Calculated properties

Compound & Symmetry & System & Theory & Remark & Result \\
\hline
La$_{2}$MnVO$_{6}$ & #14 & - & r2SCAN+U & - & ΔH$_{f}$ -3.14 eV atom⁻¹ \\
BaSn$_{2}$O$_{3}$ & #15 & point defect F$_\text{O}$, Wyckoff 4e, fractional coordinates (0, 0.63, 0.25), defect formation energy minimized over allowed chemical potentials & r2SCAN with HSE06 band edges & - & formation energy ΔE$_{f}$ with the Fermi level at the center of the bandgap 0.96 eV \\
Ba4MgSi2N6 & Fddd & N vacancy, site 32h at 0.09 0.37 0.44 & r2SCAN with HSE06 band edges & further charges may be stable & trap level E$_{t}$ − E$_{v}$ (3+/2+) 0.36 eV; trap depth E$_{c}$ − E$_{t}$ (3+/2+) 2.19 eV; trap level E$_{t}$ − E$_{v}$ (2+/+) 0.93 eV; trap depth E$_{c}$ − E$_{t}$ (2+/+) 1.62 eV \\
(1 0 0) FeRh$_{2}$S$_{4}$ surface & #227 & terminated by Fe over 2 S, from the bulk band edges & r2SCAN & - & ionization energy 5.39 eV \\
HfCrC & P-62m & - & r2SCAN & - & calculated VBM–CBM gap 0.00 eV \\
PrInO3 & Pnma & In vacancy, in the growth that favours it most & r2SCAN with HSE06 band edges & further charges may be stable & formation energy at the VBM for charge state +1 4.34 eV; formation energy at the VBM for charge state 0 5.64 eV; formation energy at the VBM for charge state -1 6.80 eV; formation energy at the VBM for charge state -2 7.66 eV; formation energy at the VBM for charge state -3 8.96 eV \\
U2PdS4(121) slab & Fdd2, no. 43 & U termination above 3 S, from the bulk band edges & r2SCAN & - & ionization energy 4.28 eV \\
B4 magnesium selenide & - & point defect H$_\text{i}$, in the growth regime where the defect forms most readily & r2SCAN+rVV10 with HSE06 band edges & - & formation energy at the VBM for charge state +1 0.04 eV; formation energy at the VBM for charge state 0 2.74 eV; formation energy at the VBM for charge state -1 4.23 eV \\